Calculated properties

pyrochlore V2Lu2O7 | HSE | mean atomic volume 11.0 Å³ per atom
triclinic H12O4HfTaF12 in #2 | r2SCAN+rVV10 | mean atomic volume 10.0 Å³ per atom
orthorhombic TaTi3N2 in #63 | r²SCAN | mean atomic volume 12.6 Å³ per atom
rhombohedral Ta4Ag2O11 in #167 | r²SCAN | mean atomic volume 12.1 Å³ per atom